a-InGaZnO₄, O atom (bonded to 2 In and 1 Ga; 2.86 Å from the defect) at interstitial H (charge +1; as a hydroxyl; nearest metals Zn at 2.5 Å, Ga at 2.5 Å, In at 2.6 Å, In at 3.4 Å and In at 3.4 Å)
functional: HSE06 on r²SCAN geometries
remark: such values missed their lab check; a learned potential made the glass
NQCC C_Q for ¹⁷O: 4.06 MHz